Calculated properties

Q: What does PBEsol give for BrCrLiP in P3m1 (+4.5% biaxial strain in the (0001) plane, other dimensions held)?
A: The mean distance to the nearest neighbour is 2.564 Å, the shortest distance from Li to its first shell of neighbours is 2.674 Å and the longest distance from Li to its first shell of neighbours is 2.881 Å.

Task: estimate the PBEsol result for Mg3ZnO4 in Cmmm (-3% biaxial strain in the (001) plane, other dimensions held).
Answer: mean distance to the nearest neighbour 2.044 Å, shortest distance from Mg to its first shell of neighbours 2.027 Å and longest distance from Mg to its first shell of neighbours 2.082 Å

Q: What does PBE+D3(BJ) give for Se4SnZr in P2/m (on the lattice of TiSnSe4)?
A: The mean distance to the nearest neighbour is 2.671 Å and the mean distance from the Zr site to its 6 nearest neighbours is 2.673 Å.

Q: What does PBEsol give for NiPdPtRu in Pmmm (+4.5% shear strain between [001] and [010])?
A: The mean distance to the nearest neighbour is 2.607 Å, the shortest distance from Pt to its first shell of neighbours is 2.607 Å and the longest distance from Pt to its first shell of neighbours is 2.727 Å.

Task: estimate the PBE result for ordered Hf0.75Zr0.25N in Cmmm (+1.5% uniaxial strain along [001], other dimensions held).
Answer: mean distance to the nearest neighbour 2.263 Å, shortest distance from Zr to its first shell of neighbours 2.309 Å and longest distance from Zr to its first shell of neighbours 2.327 Å

Task: estimate the r2SCAN result for H6HgSr2 in I4/mmm (on the lattice of Ba2HgH6).
Answer: mean distance to the nearest neighbour 2.233 Å and mean distance from the Sr site to its 4 nearest neighbours 2.593 Å

Task: estimate the r2SCAN result for ordered Mg0.25Cd0.25Hg0.5Te in Pmm2 (+1.5% uniaxial strain along [001], other dimensions held).
Answer: mean distance to the nearest neighbour 2.833 Å, shortest distance from Hg to its first shell of neighbours 2.858 Å and longest distance from Hg to its first shell of neighbours 2.868 Å

Task: estimate the rev-vdW-DF2 result for MoSe2Te2V in P3m1 (+1.5% biaxial strain in the (0001) plane, other dimensions held).
Answer: mean distance to the nearest neighbour 2.598 Å, shortest distance from Mo to its first shell of neighbours 2.569 Å and longest distance from Mo to its first shell of neighbours 2.735 Å

Q: What does PBEsol give for stishovite (O2Si) (remark: doubtful)?
A: The mean distance to the nearest neighbour is 1.768 Å.

Task: estimate the PBEsol result for ordered Sn0.25Ge0.25Si0.5O2 in Pmmm (+2.4% uniaxial strain along [010], other dimensions held).
Answer: mean distance to the nearest neighbour 1.853 Å, shortest distance from O to its first shell of neighbours 1.809 Å and longest distance from O to its first shell of neighbours 2.238 Å

Task: estimate the PBE result for ordered K0.5Li0.5TaO3 in R3 (at 1.5 GPa).
Answer: mean distance to the nearest neighbour 2.013 Å

Task: estimate the PBEsol result for ordered FeSn0.5Si0.5 in P-6m2 (on the lattice of Fe2SnGe).
Answer: mean distance to the nearest neighbour 2.499 Å and mean distance from the Si site to its 6 nearest neighbours 2.496 Å